First-principles data

compound	space group	system	theory	remark	result
cubic Y2O3	Ia-3	N on O's site next to N on O's site, charge -1, spin 1/2, about C2 symmetry, nucleus: O with 4 Y at 2.25 to 2.32 Å, 2.99 Å from the atom with the most spin, mean of 2 alike	r2SCAN on HSE06 geometries	this charge is never the stable one; in a test radical the isotropic part was over 25% off the all-electron value	Fermi contact hyperfine coupling a_iso of ¹⁷O -1.72 MHz; anisotropic part b of the ¹⁷O hyperfine interaction (A∥ = a_iso + 2b) -1.36 MHz
zinc-blende SiC	-	substitutional Ga on the C site, +1 charge state with 2 unpaired e⁻	r²SCAN	rough, as its electronic state depends on the k-points	minimum gallium–silicon separation r_min 2.15 angstrom; k_stretch(Ga–Si) for the nearest Si 17.0 eV/Å²; d(Ga–Si) for the 2nd–4th nearest Si atoms 2.23 angstrom; bond-stretching force constant between gallium and each of its 2nd to 4th closest silicon atoms 9.7 eV/Å²